formula; symmetry; system; theory; remark; result
Bi2WO6; Pca21; interstitial W, in the growth that favours it most; r²SCAN with HSE06 band edges; -; "E_f(q = +6, E_F = E_VBM) -11.47 eV; E_f(q = +4, E_F = E_VBM) -6.38 eV"
CaGa2O4 (calcium gallium oxide); Pna21, #33; O_i, at the chemical potential limit most favorable to the defect; r²SCAN with HSE06 band edges; -; E_f(q = +2, E_F = E_VBM) 0.48 eV
Ca4MgN6Si2; Fddd, #70; Mg_Ca, 16g position, fractional coordinates 0.12, 0.12, 0.29, growth environment where the defect forms most readily; r²SCAN with HSE06 band edges; -; E_f(q = 0, E_F = E_VBM) 0.66 eV
MgCd2Te3; Cc; interstitial Cd, in the growth that favours it most; r²SCAN+rVV10 with HSE06 band edges; further charges may be stable; "E_f(q = +2, E_F = E_VBM) -1.09 eV; E_f(q = +1, E_F = E_VBM) 0.53 eV; E_f(q = 0, E_F = E_VBM) 2.02 eV"
Ge2N2O; Cmc21, #36; C_O, equilibrated with the crystal's decomposition phases; r²SCAN with HSE06 band edges; -; E_f(q = +3, E_F = E_VBM) 0.36 eV
beta-Ga2O3; C2/m; Se on O's site, site 4i at 0.16 0 0.61, in the growth that favours it most; r²SCAN with HSE06 band edges; further charges may be stable; "E_f(q = +2, E_F = E_VBM) -1.16 eV; E_f(q = +1, E_F = E_VBM) 0.58 eV"
xenotime-type AsO4Sc; -; Sc_i, at the chemical potential limit most favorable to the defect; r²SCAN with HSE06 band edges; -; E_f(q = +2, E_F = E_VBM) -0.95 eV
tetragonal BaO3Ti; -; Nb_Ti, at the chemical potential limit most favorable to the defect; r²SCAN with HSE06 band edges; "further charges may be stable; By its imaginary polar vibration the perfect crystal would distort at 0 K, and these numbers are for the undistorted form"; "E_f(q = +1, E_F = E_VBM) -3.03 eV; E_f(q = 0, E_F = E_VBM) 0.28 eV"
CaBi2HfO6 (calcium bismuth hafnium oxide); R3, #146; Cr_Hf, at the chemical potential limit most favorable to the defect; r²SCAN with HSE06 band edges; further charges may be stable; E_f(q = -4, E_F = E_VBM) 12.59 eV
BrNTh; P4/nmm, #129; Th_i, at the chemical potential limit most favorable to the defect; r²SCAN+rVV10 with HSE06 band edges; -; "E_f(q = +4, E_F = E_VBM) -1.33 eV; E_f(q = +3, E_F = E_VBM) -0.02 eV"
cubic perovskite CsCaF3; Pm-3m; S on F's site, in the growth that favours it most; r²SCAN with HSE06 band edges; further charges may be stable; E_f(q = +1, E_F = E_VBM) -0.71 eV
Ag2Ti4O9; C2/m; Cl on O's site, site 4i at 0.48 0 0.14, in equilibrium with the phases into which the crystal would decompose; r²SCAN with HSE06 band edges; -; E_f(q = +1, E_F = E_VBM) 0.14 eV
SrBe2N2 (strontium beryllium nitride); I4/mcm, #140; Eu_Sr, at the chemical potential limit most favorable to the defect; r²SCAN with HSE06 band edges; -; E_f(q = 0, E_F = E_VBM) 0.04 eV
B2CsO6Ta; Pmn21, #31; W_Ta, at the chemical potential limit most favorable to the defect; r²SCAN with HSE06 band edges; -; "E_f(q = +1, E_F = E_VBM) -3.17 eV; E_f(q = 0, E_F = E_VBM) 0.86 eV; E_f(q = -1, E_F = E_VBM) 5.16 eV; E_f(q = -2, E_F = E_VBM) 10.38 eV"
La5NO2S4; C2/m, #12; v_N, at the chemical potential limit most favorable to the defect; r²SCAN with HSE06 band edges; further charges may be stable; E_f(q = +1, E_F = E_VBM) -0.52 eV
YAG (Y3Al5O12); Ia-3d; Ti on Y's site, in the growth that favours it most; r²SCAN with HSE06 band edges; -; E_f(q = 0, E_F = E_VBM) 0.90 eV
α-PbO2-type O2Ti; -; S_O, at the chemical potential limit most favorable to the defect; r²SCAN with HSE06 band edges; -; E_f(q = +1, E_F = E_VBM) 0.26 eV
brownmillerite-type In2O5Sr2; -; Cl_O, Wyckoff 8c, x = 0.14, y = 0.08, z = 0.44, in the chemical potential limit that most favors the defect; r²SCAN with HSE06 band edges; further charges may be stable; E_f(q = +1, E_F = E_VBM) -0.61 eV
1T-PtS2; -; v_S, at the chemical potential limit most favorable to the defect; r²SCAN+rVV10 with HSE06 band edges; -; E_f(q = -2, E_F = E_VBM) 3.95 eV
Bi7Ta3O18 (bismuth tantalum oxide); P1, #1; W_Ta, 1a site (0.83, 0.65, 0.79), most favorable growth conditions for the defect; r²SCAN with HSE06 band edges; -; "E_f(q = +1, E_F = E_VBM) -1.85 eV; E_f(q = 0, E_F = E_VBM) 0.96 eV; E_f(q = -1, E_F = E_VBM) 4.26 eV"
alpha-BLi3O3; -; Ge_B, at the chemical potential limit most favorable to the defect; r²SCAN with HSE06 band edges; further charges may be stable; E_f(q = +1, E_F = E_VBM) -1.47 eV
CaF2; Pnma; Mg on Ca's site, in the growth that favours it most; r²SCAN with HSE06 band edges; further charges may be stable; E_f(q = 0, E_F = E_VBM) 0.81 eV
Nb9O21(PO4); I-4; interstitial O, in the growth that favours it most; r²SCAN with HSE06 band edges; By its imaginary polar vibration the perfect crystal would distort at 0 K, and these numbers are for the undistorted form; "E_f(q = +2, E_F = E_VBM) 0.32 eV; E_f(q = +1, E_F = E_VBM) 0.71 eV; E_f(q = 0, E_F = E_VBM) 2.26 eV"
Ba2Bi2O7 (barium bismuth oxide); Imma, #74; W_Bi, Wyckoff position 4b (0, 0, 0.5), chemical potentials fixed by the host's decomposition products; r²SCAN with HSE06 band edges; further charges may be stable; E_f(q = +1, E_F = E_VBM) -0.90 eV